First-principles data

According to optPBE-vdW, the (11-20) surface of TaVN (tantalum vanadium nitride) (P3m1) (thickness t = 6.0 Å) has a work function φ of 3.9 eV.
According to rMS-RPBEl, a neutral Se vacancy in In2Se (P63/mmc) (24-atom cell, In-rich) (remark: doubtful: it includes the strain energy of another functional's geometry) has an E_f of 1.0 eV.
According to HSE06, the neutral aluminum vacancy (V_Al) (site 1 of 4) in InAl₂P₃ (indium aluminum phosphide) (P3m1) (48 atoms/cell) (remark: doubtful: the moment doesn't fit the electron count, so bands are partly filled on this k-mesh) has a theoretical max. energy gap near E_F of 0.874 eV, a theoretical energy separation between the highest filled and lowest empty states of 0.000 eV, a total spin moment m_s of the cell of 2 μB and a largest single-site spin moment (m_max) of 0.285 μB.
According to r²SCAN, a fluorine-on-oxygen substitution (F_O) (3-fold site) in Cl₄H₂O₂Rb₂Se (Cmc2₁) (sublattice concentration 1/8) has a total spin moment m_s of the cell of 1 μB and a largest single-site spin moment (m_max) of 0.447 μB.
According to PBEsol, AsNSr₂Zn (P2₁/m) has a unit cell dimension a of 6.842 Å, a unit-cell edge length b of 3.998 Å, a unit-cell parameter c of 8.501 Å, a density of 4.948 g/cm^3, an avg. NN distance r_NN of 2.271 Å and a β angle of the conventional unit cell of 108.0 °.
At the r²SCAN level, a phosphorus-on-oxygen substitution (P_O) in Cu₆InO₈ (copper indium oxide) (I4/mmm) (sublattice concentration 1/16) shows a unit cell dimension a of 6.539 Å, a unit-cell parameter c of 9.287 Å, a ⟨d_NN⟩ (dopant site, 3-fold coordination) of 2.123 Å and a change in average atomic volume of 4.334 %.
At the HSE06 level, HOSY (P2₁/m) shows a unit cell dimension a of 5.442 Å, a unit-cell edge length b of 3.918 Å, a unit-cell parameter c of 6.341 Å, a density of 3.700 g/cm^3, an avg. NN distance r_NN of 1.750 Å and a β angle of the conventional unit cell of 113.7 °.
According to PBEsol, the (100) surface of intermetallic Zr₅Ni₂ (C2/c) (thickness t = 7.6 Å) has a work function φ of 3.0 eV.